## BaAl<sub>2</sub>Se<sub>4</sub> (space group P4/nbm, #125), (110) face, terminated by half a layer of Ba over Se, from the bulk band edges
r²SCAN+rVV10 results
ionization potential (IP): 4.34 eV

## Ti<sub>3</sub>WIr<sub>2</sub> (space group Cmmm, #65), (130) face, terminated by half a layer of Ti over WIr<sub>2</sub>
DFT-r2SCAN results
work function φ: 3.39 eV

## CaVCl<sub>4</sub> (space group C2/m, #12)
r²SCAN+U+rVV10 results
E above hull: 41 meV per atom
D<sub>calc</sub>: 2.63 g/cm³

## TaSiAs (space group P4/nmm, #129), (100) face, terminated by TaSiAs over TaSiAs
DFT-r2SCAN results
change in distance of the outermost Ta atoms from the slab midplane on relaxation: -0.21 angstrom
change in distance of the outermost Si atoms from the slab midplane on relaxation: 0.00 angstrom
change in distance of the outermost As atoms from the slab midplane on relaxation: -0.09 angstrom